## In3Al3Ru4Mn2 (No. 139)
DFT-r2SCAN results
density: 8.499 g/cm³
mean distance from the Ru site to its 12 nearest neighbours: 2.832 Å

## WNbGe2Si2 (No. 65)
DFT-r2SCAN results
volume: 14.8 Å³/atom

## Mg2Si2P3Bi (No. 5)
r²SCAN+D4 results
mean electron effective mass: 0.31 m_e

## Nb2FeNiSn2 (I-42d)
DFT-PBEsol results
elastic constant C13: 98.96 GPa
elastic constant C33: 304.7 GPa
elastic constant C44: 69.28 GPa
Poisson's ratio (Hill average): 0.293
longitudinal speed of sound in a polycrystal: 5.634 km/s
transverse speed of sound in a polycrystal: 3.047 km/s